Simulation summary

| compound | space group | system | method | ΔE$_{sub}$ [eV] |
|---|---|---|---|---|
| diamond cubic elemental silicon | - | substitutional antimony, 1-in-54 replacement | SevenNet-0 (machine-learned potential) | 0.35 |
| ordered In$_{0.25}$Ga$_{0.75}$P | R3m, rhombohedral | phosphorus-site arsenic (site 1 of 4), 1-in-16 replacement | PET-OMat-S (machine-learned potential) | 0.29 |